With r2SCAN+rVV10, we obtain for the reaction C=C + HBr → C(Br)-CH of one molecule with one C=C bond in a-C:H with a hydrogen content of 36 at.% (simulation cell C₉₆H₅₄) (at one 1.37 Å bond picked for a low product, with the attacked C bonded to 1 H and 2 C, and the double bond's other C to 3 C at angles of 108° and 127° to the bond, in the product) (remark: the glass is a bond-switching model) a distance from the attacked C to the double bond's other C of 1.61 Å, a d(C–Br) between the attacked atom and the Br from the molecule of 2.01 Å, a d(Br_molecule–H_transferred) of 3.60 Å and a distance from the double bond's other C to the transferred H of 1.07 Å.